Task: estimate the TM result for monoclinic Ga3 Ge1 In2 [Pm].
Answer: average DOS within approximately ±0.4 eV of the Fermi level 0.407 states/eV per atom